Simulation summary

Q: What does r²SCAN give for S substituting for Al at the metastable form of the coincidence interface of Al-terminated θ-CuAl2(001) with Ta-terminated WC-type TaN(0001) (lowest-energy site, one solute atom per 1.08 nm², 3:15 surface unit cell match, twist angle 15°, TaN strain 0.1% and -3.7%) (remark: an idealized interface, with no sites tried inside the TaN; the clean interface may be only metastable)?
A: The shortest S-Ta distance from the solute is 2.43 Å, the shortest S-Al distance from the solute is 2.85 Å, the shortest S-N distance from the solute is 3.24 Å, the Bader charge of the S solute is -1.25 e and the Voronoi volume of the S solute is 18.3 Å³.